Calculated properties

Formula & Symmetry & Functional & 450 nm reflectance [%] & 550 nm reflectance [%] & 633 nm reflectance [%] & 650 nm reflectance [%] \\
\hline
rhombohedral Sc$_{8}$Ge$_{3}$PS$_{4}$ & #166 & r2SCAN & 37 & 42 & 43 & 43 \\
cubic TiCuAuAl & #216 & r2SCAN & 37 & 36 & 42 & 44 \\